Calculated properties

Calculations on a Mg-for-Si substitution paired with a B-for-Si substitution (MgSi–BSi) in 4H-SiC (kk configuration on Si sites, total magnetic moment 3 μ_B for q = 0 and 2 μ_B for q = -1, metastable configuration for q = -1) with DFT-r2SCAN (remark: the spin is unsure; such values missed their lab check) yield a free-to-bound emission linewidth at 0 K (electron capture in charge state 0) of 0.28 eV.